orthorhombic AgCs2As (space group Cmcm) was studied in HLE16, where its average high-frequency dielectric constant equals 5.187 and its direction-averaged n(0) equals 2.277.
triclinic Al2SeSH2 (space group P1) was studied in optB88-vdW (remark: doubtful), where its hole eff. mass (directional harmonic avg.) equals 2.648 m_0.
IrPt (space group P4/nmm) (on the lattice of FePt) was studied in PBEsol+SOC, where its density of states N(E) averaged over approximately EF ± 0.2 eV equals 1.029 states/eV per atom.
Cs3AuBr2 (space group I4/mmm) was studied in r2SCAN, where its minimum optical phonon frequency ω_min at the Γ point (imaginary modes negative) equals 16.74 cm^-1.
Within EAM (force field), TiMo7 (space group P4/mmm) (-3% biaxial strain in the (001) plane, other dimensions held) is found to have a minimum optical phonon frequency ω_min at the Γ point (imaginary modes negative) of 159.3 cm^-1.
tetragonal TaNa3Se4 (space group I-42m) was studied in PBEsol, where its formation energy from the elements equals -0.89 eV atom⁻¹.
WPt4Al3 (space group P4/mmm) was studied in r²SCAN+SOC, where its cell volume per atom equals 14.5 Å³ per atom.
Within HSE12, ReMn2Ga (space group Fm-3m) is found to have a bulk elastic modulus of 290 GPa.
monoclinic Sr4BaN2Te2 (space group C2/m) was studied in PBEsol0, where its calculated E_gap equals 2.21 eV.
Within PBEsol, tetragonal Sn2HgMgP4 (space group I-4) is found to have an electron effective mass of 0.05 m_0.
orthorhombic Ni3Co3Nb2 (space group C222) was studied in LDA, where its formation energy from the elements equals -0.22 eV atom⁻¹.
Within r2SCAN, Li5InF8 (space group I-4m2) (remark: without LO-TO splitting) is found to have a highest-frequency Γ mode without LO–TO splitting of 566 cm^-1.
Within PBEsol, tetragonal ScBa2O4 (space group I4/mmm) is found to have a GH of 49.21 GPa, a Hill-averaged Young's modulus of 127.0 GPa, an elastic constant C11 of 186.7 GPa, an elastic constant C12 of 53.70 GPa, an elastic constant C13 of 64.19 GPa and an elastic constant C33 of 172.1 GPa.
RuPdAl2 (space group Fm-3m) was studied in PBEsol, where its bulk resistivity at room temperature equals 7.5 μΩ-cm.
Within MACE-MPA-0 (machine-learned potential), tetragonal InZnFe4Ti6 (space group I4/mmm) is found to have a polycrystalline shear wave velocity of 2.969 km/s and a Debye characteristic temperature from elastic data of 404.3 K.
Within PBEsol+SOC, trigonal IrPbKH6 (space group P3m1) is found to have a hole eff. mass (directional harmonic avg.) of 1.179 m_0.
Within PBEsol, rhombohedral NaAsSe2 (space group R-3m) is found to have an electron effective mass of 0.14 m_0.
rhombohedral Ga2NiBa (space group R-3m) (lattice parameters set to BaIrGa2 values) was studied in r2SCAN, where its density of states N(E) averaged over approximately EF ± 0.2 eV equals 0.773 states/eV per atom, its mean Fermi speed equals 4.167 10⁵ m/s, its polarization-averaged intraband plasma energy equals 4.458 eV, its ab-plane unscreened plasma frequency equals 5.131 eV, its c-axis Drude plasma frequency equals 2.641 eV and its orientation-averaged ρλ product equals 13.06 10⁻¹⁶ Ω m².
Within LAK, HfZr2Ti3Nb3Ga3 (space group Cmm2) (remark: doubtful: it includes the strain energy of another functional's geometry) is found to have a mixing enthalpy with respect to P4mm HfTiNbGa and P4mm ZrTiNbGa of 0.571 meV/atom.
Sn3S3Se2Te (space group P3m1) (on the lattice of Zr3S3Se2Te) was studied in r²SCAN+rVV10 (remark: without LO-TO splitting), where its highest-frequency Γ mode without LO–TO splitting equals 336 cm^-1.
Within LAK, trigonal Mo6Ta2Ti (space group P-31m) is found to have a cell volume per atom of 16.9 Å³ per atom.
Within WC, tetragonal Ga2ZnMgSr (space group I-4m2) (under 4 GPa) is found to have a density of states N(E) averaged over approximately EF ± 0.2 eV of 0.411 states/eV per atom.
tetragonal Al2GaZnIn (space group I4mm) was studied in PBEsol, where its formation energy from the elements equals 0.05 eV atom⁻¹.
Within WC, orthorhombic InZrSc2 (space group Pmm2) is found to have a density of states N(E) averaged over approximately EF ± 0.2 eV of 0.962 states/eV per atom and a mean Fermi speed of 2.269 10⁵ m/s.